Sr2Zn2As3 (space group C2/m) | r²SCAN shifted to the HSE06 gap | calculated absorption threshold measured from the band-gap energy: 0.56 eV | E_onset (direct absorption, α = 10/μm): 1.78 eV | direct contribution to the absorption coefficient at 589 nm: 12 per μm | ideal solar cell efficiency for a 0.5 μm thick absorber with direct absorption only: 15.9 %
Ir(SH)S (space group P21/m) | r²SCAN+rVV10 shifted to the HSE06 gap | calculated absorption threshold measured from the band-gap energy: 0.24 eV | E_onset (direct absorption, α = 10/μm): 2.97 eV | direct contribution to the absorption coefficient at 589 nm: 0.00 per μm | ideal solar cell efficiency for a 0.5 μm thick absorber with direct absorption only: 10.6 %
ScSAt (space group Pmmn) | r²SCAN shifted to the HSE06 gap + SOC | calculated absorption threshold measured from the band-gap energy: 0.33 eV | E_onset (direct absorption, α = 10/μm): 2.45 eV | direct contribution to the absorption coefficient at 589 nm: 1.5 per μm | ideal solar cell efficiency for a 0.5 μm thick absorber with direct absorption only: 20.2 %
Na2GeP2 (space group Ibam) | r²SCAN shifted to the HSE06 gap | calculated absorption threshold measured from the band-gap energy: 0.69 eV | E_onset (direct absorption, α = 10/μm): 2.51 eV | direct contribution to the absorption coefficient at 589 nm: 0.63 per μm | ideal solar cell efficiency for a 0.5 μm thick absorber with direct absorption only: 13.6 %
CaPb2S3 (space group Immm) | r²SCAN shifted to the HSE06 gap + SOC | calculated absorption threshold measured from the band-gap energy: 0.07 eV | E_onset (direct absorption, α = 10/μm): 1.88 eV | direct contribution to the absorption coefficient at 589 nm: 16 per μm | ideal solar cell efficiency for a 0.5 μm thick absorber with direct absorption only: 30.5 %
Tl3Cd2VF9 (space group P-3m1) | r²SCAN+U shifted to the HSE06 gap | calculated absorption threshold measured from the band-gap energy: 1.46 eV | E_onset (direct absorption, α = 10/μm): 5.53 eV | direct contribution to the absorption coefficient at 589 nm: 0.52 per μm | ideal solar cell efficiency for a 0.5 μm thick absorber with direct absorption only: 10.8 %
Ba3Si2As4 (space group C2/c) | r²SCAN+rVV10 shifted to the HSE06 gap | calculated absorption threshold measured from the band-gap energy: 0.30 eV | E_onset (direct absorption, α = 10/μm): 2.06 eV | direct contribution to the absorption coefficient at 589 nm: 11 per μm | ideal solar cell efficiency for a 0.5 μm thick absorber with direct absorption only: 23.4 %
TlBa2MnCl8 (space group P-1) | r²SCAN+U+rVV10 shifted to the HSE06 gap | calculated absorption threshold measured from the band-gap energy: 0.04 eV | E_onset (direct absorption, α = 10/μm): 2.63 eV | direct contribution to the absorption coefficient at 589 nm: 9.2 per μm | ideal solar cell efficiency for a 0.5 μm thick absorber with direct absorption only: 23.9 %
PdSiS3 (space group C2/m) | r²SCAN+rVV10 shifted to the HSE06 gap | calculated absorption threshold measured from the band-gap energy: 0.37 eV | E_onset (direct absorption, α = 10/μm): 3.04 eV | direct contribution to the absorption coefficient at 589 nm: 0.00 per μm | ideal solar cell efficiency for a 0.5 μm thick absorber with direct absorption only: 7.4 %
Ca5GaCl5 (space group C2/m) | r²SCAN+rVV10 shifted to the HSE06 gap | calculated absorption threshold measured from the band-gap energy: 0.22 eV | E_onset (direct absorption, α = 10/μm): 1.47 eV | direct contribution to the absorption coefficient at 589 nm: 27 per μm | ideal solar cell efficiency for a 0.5 μm thick absorber with direct absorption only: 25.9 %
2H-GeSi | r²SCAN shifted to the HSE06 gap | calculated absorption threshold measured from the band-gap energy: 1.37 eV | E_onset (direct absorption, α = 10/μm): 2.75 eV | direct contribution to the absorption coefficient at 589 nm: 0.13 per μm | ideal solar cell efficiency for a 0.5 μm thick absorber with direct absorption only: 5.6 %
Mn2AlCr3Se8 (space group R-3m) | r²SCAN shifted to the HSE06 gap | calculated absorption threshold measured from the band-gap energy: 0.79 eV | E_onset (direct absorption, α = 10/μm): 2.26 eV | direct contribution to the absorption coefficient at 589 nm: 4.8 per μm | ideal solar cell efficiency for a 0.5 μm thick absorber with direct absorption only: 12.2 %